First-principles data

| Crystal | Symmetry | System | Method | Remark | Result |
|---|---|---|---|---|---|
| Mo2C | Pbcn | dissolved Mn, rich limits set by the pure elements or spontaneous vacancies, ignoring other compounds | RPBE on r²SCAN geometries | the same calculation in r2SCAN missed its lab check; this route is in doubt | equilibrium activation energy for diffusion by the Mo vacancy mechanism, relative to its most stable site (Mo-rich limit) 4.86 eV; activation energy for Mo-vacancy-mediated diffusion at equilibrium under C-rich conditions, referenced to the most stable site 4.59 eV |
| MoN | Pnma | dissolved Mg, rich limits set by the pure elements or spontaneous vacancies, ignoring other compounds | optB86b-vdW on r²SCAN geometries | the same calculation in r2SCAN missed its lab check; the perfect host can distort, which makes this less sure; this route is in doubt | equilibrium activation energy for diffusion by the Mo vacancy mechanism, relative to its most stable site (Mo-rich limit) 3.86 eV; activation energy for Mo-vacancy-mediated diffusion at equilibrium under N-rich conditions, referenced to the most stable site 2.79 eV |
| AlMo3 | Pm-3n | Co dissolved, Δμ_i ≤ 0 and vacancy E_f ≥ 0 as the only bounds on the rich limits, no limits from other compounds | optB86b-vdW on r²SCAN geometries | the same calculation in r2SCAN missed its lab check; this route is in doubt | equilibrium activation energy for diffusion by the Mo vacancy mechanism, relative to its most stable site (Mo-rich limit) 6.11 eV; activation energy for Mo-vacancy-mediated diffusion at equilibrium under Al-rich conditions, referenced to the most stable site 5.32 eV |
| Mo3Si | Pm-3n | dissolved Bi, rich limits set by the pure elements or spontaneous vacancies, ignoring other compounds | r2SCAN meta-GGA | this method missed its lab check; this route is in doubt | equilibrium activation energy for diffusion by the Mo vacancy mechanism, relative to its most stable site (Mo-rich limit) 6.53 eV; activation energy for Mo-vacancy-mediated diffusion at equilibrium under Si-rich conditions, referenced to the most stable site 4.33 eV |